Computed values

We ran HSE06 hybrid DFT on PbCd2SeS2 in Cm (remark: doubtful: it includes the strain energy of another functional's geometry) and found that its energy of mixing ΔE_mix (reference states: PbCd2S3 and PbCd2Se3, both in space group Imm2) is 0.276 meV per atom.